Computed values

| Formula | Symmetry | Case | Method | Result |
|---|---|---|---|---|
| Ba2ZnAs2 | Ibam | temperature: 300 | HSE06 | BTE-predicted c-direction phonon thermal conductivity κph at 300 K in HSE06 1.56 W/(m·K) |
| CuBe₂GaTe₄ | No. 121 | - | r2SCAN | ρ_calc 5.51 g cm⁻³; formation energy ΔEcp relative to the most competing phases 19 meV per atom; cohesive energy 3.31 eV per atom |
| TiTa₂SbTe₆ | No. 42 | temperature: 600, bands: hse06, doping: 21 | Boltzmann transport at a constant relaxation time (r2SCAN's bands fitted to HSE06's, with spin-orbit coupling) | CRTA Seebeck coefficient α at an n-type doping level of 10²¹ cm⁻³ and 600 K -58 μV/K; m*_cond (n-type, n = 10²¹ cm⁻³, T = 600 K) 1.03 mₑ; n-type Fermi surface complexity factor Nv*K* (10²¹ cm⁻³, 600 K) 0.9; maximum n-type power factor at 600 K (τ = 10 fs) 23.2 μW/(cm K²); (S²σ)_max for electron doping along the highest-PF axis (CRTA, τ = 10 fs, T = 600 K) 26.5 μW/(cm K²); best-to-worst-axis S²σ ratio at 600 K, at the electron concentration that maximises the best-axis S²σ 1.5 |
| distorted rutile molybdenum dioxide | - | - | r2SCAN | hyperbolic bandwidth 0.00 eV; chroma √(a*² + b*²) 26; CIELAB lightness 55; CIELAB red–green component 23; b* 12; minimum plasma energy over polarizations 1.79 eV |
| In2BiTe | P4/mmm | - | r2SCAN | modulus of rigidity 24 GPa; elastic modulus 61 GPa |
| Al₂GeSe | No. 26 | - | r2SCAN+rVV10 | atomic volume 23.5 Å³ per atom |
| Nd₂PdPtO₅ | No. 33 | - | r2SCAN | K0 100 GPa |
| MgCu₆Zn₅ | No. 12 | - | r2SCAN | net magnetic moment μ 0.00 μB per atom |
| GeSb₄Te₄ | No. 164 | - | a learned potential, on a structure that the potential relaxed and DFT didn't | volume after relaxation with a machine-learning interatomic potential instead of DFT 29.16 Å³ per atom; formation energy from a machine-learning potential on its own relaxed structure without DFT relaxation -0.017 eV per atom; MLIP energy above competing phases (MLIP-relaxed structure, no DFT relaxation) 77 meV per atom |
| LiMo₃O₆ | No. 182 | (0001) surface plane | r2SCAN | workfunction 2.25 eV |
| BaSrOs₂Ir₂B₄ | No. 115 | - | r2SCAN, with independent particles | film k at 248 nm 1.63; Re(ñ) of the film at 248 nm 2.77 |
| TiGe2 | Cmcm | spin-orbit: if heavy | r2SCAN with the coupling to phonons | r2SCAN electronic specific heat coefficient γ, including any spin-orbit correction 2.38 mJ/(mol K²) |